First-principles data

Within optB88-vdW, triclinic Ti₂NbVO₈ [P1] (remark: doubtful: it includes the strain energy of another functional's geometry) is found to have a mixing enthalpy with respect to Pc TiVO₄ and Pc TiNbO₄ of -25.19 meV per atom.